Simulation summary

Be2SiO4 in I-42d, temperature: 300
functional: Boltzmann equation in r2SCAN
lattice thermal conductivity (κ_xx + κ_yy + κ_zz)/3 at 300 K (r2SCAN, BTE): 85.21 W m⁻¹ K⁻¹
lattice thermal conductivity along the least conductive direction at 300 K (BTE, r2SCAN): 84.36 W m⁻¹ K⁻¹
max-to-min anisotropy ratio of the phonon thermal conductivity at 300 K from r²SCAN BTE calculations: 1.02
average frequency-normalised phonon linewidth at 300 K (Boltzmann transport, r2SCAN): 0.30 %
fractional contribution of intermode tunnelling to κ_ph at T = 300 K from the phonon Boltzmann equation in r2SCAN: 1.00 %